Calculated properties

1. pristine W(110), Si atom (in SiH; bonded to H, and to 4 W of the surface) of the adsorbed product of the step SiH3* → SiH2* + H* (earlier: SiH4 dissociates at its bond to H), surface coverage 0.88 nm⁻²: PBEsol ΔSCF on r2SCAN+rVV10 geometries (remark: not checked against measurements; the product may have lower forms) core-level Si 2p3/2 binding-energy shift (relative to Si bonded to 4 H in gaseous SiH4, after adding the adsorbate-free surface's work function) -2.78 eV